Calculations on an O atom (bonded to 1 In and 3 Zn; to 1 In and 2 Zn without the defect; 3.33 Å from the defect) at an O vacancy holding two H (charge +2; as one H on metal and a hydroxyl; the missing O was bonded to 2 In and 2 Zn; nearest metals Zn at 1.9 Å, Zn at 2.0 Å, In at 2.3 Å, In at 2.7 Å and Ga at 3.5 Å) in amorphous InGaZnO4 with a low mass density of 5.24 g cm⁻³ with HSE06 on r2SCAN geometries (remark: such values missed their lab check; a learned potential made the glass) yield a nuclear quadrupole coupling constant C_Q of ¹⁷O of 2.22 MHz.

With ωB97M-V//r2SCAN+rVV10 with a CCSD(T) cluster correction, we obtain for the etch step (*O)3SiF + HF(g) → (*O)2SiF2 + *OH (HF breaking the Si-O back bond) on amorphous SiO2 slab with an areal density of 4.1 OH per nm² (bonded neighbors of one Si in the initial state: F (1.59 Å), O (1.60 Å), O (1.63 Å), O (1.63 Å), lateral cell area 1.45 nm²) (remark: r2SCAN+rVV10 missed its lab check on barriers; one patch of a glass that a learned potential made; one site of one small amorphous model; the reference surface relaxed to a lower form; the surface is metastable, as it has a lower form) a forward activation barrier starting from the adsorbed reactant of 1.32 eV, a transition-state energy vs. reactants at infinite separation of 0.84 eV and a reverse barrier of 1.90 eV.

Calculations on the gas-phase reaction Ti(N(CH3)2)4 + SiH(NH2)3 → TiH(N(CH3)2)3 + Si(NH2)3(N(CH3)2) (second reactant: a molecular model of a hydride on nitride; surface modeled: silicon nitride) with ωB97X-D3(BJ) yield a 298 K reaction entropy at 1 bar of -11.7 J/(mol K) and a zero-point vibrational energy contribution to the heat of reaction of 1.6 kJ/mol.

Calculations on an unsupported 2-cation-layer (100) slab cleaved from ferroelectric o-HfO2 (Pca21) (c as the polar axis, lateral cell dimensions optimized, areas of the unrelaxed slab, no adsorbates) with HSE06 on r2SCAN+rVV10 geometries (remark: not checked against measurements) yield a ΔE_bulk of the parent phase relative to the m-phase (P21/c) of 72.4 meV per cation.

With LAK + Landauer transport, we obtain for hydrogen at a Σ7 (321)[-111] symmetrical tilt grain boundary in body-centered cubic molybdenum (interstitial solute, areal density 1.08 nm⁻²) (remark: the same calculation in r2SCAN missed its lab check on pure metals' clean boundaries; may not be converged) a ΔRA relative to the clean boundary of 0.004 fΩ m², a RA product of 0.806 fΩ m², a mean electron reflection probability of 48.0 % and a Landauer conductance per unit area of 0.5959 ×10¹⁵ S/m².

Calculations on the band of the rock of CH3 bonded to C (mixed with the C-C stretch of CH2 bonded to C and Si; wag of CH2 bonded to C and Si; the highest in wavenumber of 3 such; one mode per cell) at the reacting site after the step Si-H* + Si(nPr)Cl3 → Si-Si(nPr)Cl2* + HCl on Si(100)-(2×1), with one H on each dimer atom (1.2 nm² cell) with r2SCAN+rVV10 (remark: the product may have lower forms) yield an assigned motion's contribution to the vibrational band of 38 %.

With a collision-limit estimate on ωB97M(2)//PBE0-D3(BJ), we obtain for the gas-phase reaction [MoH5]2 → 2 MoH5 (remark: not checked against measurements; far from the other functionals) a maximum possible log10 k∞ at 200 °C, k∞ in s⁻¹ of -21.5, a maximum possible log10 k∞ at 300 °C, k∞ in s⁻¹ of -14.4 and a maximum possible log10 k∞ at 400 °C, k∞ in s⁻¹ of -9.4.

With r2SCAN, we obtain for the fcc Cu(111) / MnP-type NiSi(010) junction (listed from the bottom up, matched at 16:3 surface cells, strained by up to 2.4%, each crystal's close-packed rows turned from the last one's by 9°) (remark: this method missed its lab check; an idealized interface) a work of adhesion between bottom Cu and top NiSi of 2.72 J m⁻².

With harmonic transition-state theory on optB88-vdW//rev-vdW-DF2, we obtain for the conversion of adsorbed CH2CCH and adsorbed oxygen into adsorbed CHCCH and adsorbed OH on W(110) (remark: the same calculation in rev-vdW-DF2 missed its lab check on barriers) a log10 of the site-normalized forward rate constant in s⁻¹ at unit coverages, 200 °C of -5.0, a log10 of the site-normalized forward rate constant in s⁻¹ at unit coverages, 300 °C of -1.8, a log10 of the site-normalized forward rate constant in s⁻¹ at unit coverages, 400 °C of 0.4 and a log₁₀(k_−1/s⁻¹), reverse step, per site with θ = 1 for each reacting adsorbate, T = 300 °C of 8.1.

With LDA + Kubo-Greenwood on PBEsol geometries, we obtain for amorphous Ni2Si (melt-quenched, atoms at rest) (remark: the same calculation in r2SCAN missed its lab check on glasses; a learned potential made the glass) a resistivity at 0 K of 121 micro-ohm cm.

With transition-state theory on PBEsol, we obtain for a single Ru adatom at a B step of stepped Ru(0001) (triangular microfacet, every third step-edge site being Si) (remark: the same calculation in r2SCAN+rVV10 missed its lab check on barriers; functionals disagree on its spin; the added element's arrangement is assumed) a single-path rate of adatom descent at the step via the hopping mechanism at 25 °C of 0.027 s⁻¹, a single-path rate of adatom descent at the step via the hopping mechanism at 100 °C of 17 s⁻¹, a single-path rate of adatom descent at the step via the hopping mechanism at 250 °C of 25000 s⁻¹ and a single-path rate of adatom descent at the step via the hopping mechanism at 400 °C of 1.5e+06 s⁻¹.

Calculations on the gas-phase dissociative ionization e⁻ + POCl2 → PCl2⁺ + O + 2 e⁻ with B2GP-PLYP-D3(BJ)//ωB97X-D3(BJ) (remark: not checked against measurements) yield a 0 K thermochemical threshold energy of 13.38 eV.

Calculations on the gas-phase dissociation InMeBr2 → InMeBr + Br with B2GP-PLYP-D3(BJ)//ωB97X-D3(BJ) (remark: not checked against measurements) yield a ΔE_diss(0 K) of 3.40 eV.

With r2SCAN + T-matrix and Boltzmann transport, we obtain for As on Al's site in α-Al2O3 [R-3c] (charge +2, no free-carrier scattering, 1e20 defects/cm³, averaged over directions) (remark: this method missed its lab check on dopants that give free carriers; the defect's scattering is probably a little low) a lattice thermal conductivity κL at 300 K including only the force-constant perturbation of the defect of 36.5 W/m-K.

Calculations on interstitial molecular N2 in amorphous In-Ga-Zn-O with In:Ga:Zn of 4:1:1 (EF = EC, N2 gas reference) with HISS (remark: a learned potential made the glass; not checked against measurements; without dispersion) yield a standard deviation of the formation energy across sites adjacent to voids in charge state 0 of 0.34 eV.